Crystal & System & Theory & Remark & Result \\
\hline
V_O–N complex near the a-HfO$_2$/a-InGa$_3$Zn$_2$O$_8$ interface & 6.3 Å into the amorphous InGa3Zn2O8 from interface 1 & HISS & one site in one model; the same calculation in HSE06 missed its lab check & E$_t$ − E$_v$ (+1/0), a-InGa$_3$Zn$_2$O$_8$ 2.01 eV; E$_t$ − E$_v$ (0/-1), a-InGa$_3$Zn$_2$O$_8$ 2.33 eV \\
hydrogen interstitial close to the amorphous Al$_2$O$_3$/amorphous InGa$_3$Zn$_2$O$_8$ interface & 1.4 Å into the amorphous InGa3Zn2O8 from interface 2, bonded to 1 O at charge +1, bonded to 2 Ga at charge -1 & HISS & one site in one model; one charge is only metastable; the same calculation in HSE06 missed its lab check & E$_t$ − E$_v$ (+1/0), a-InGa$_3$Zn$_2$O$_8$ 5.94 eV \\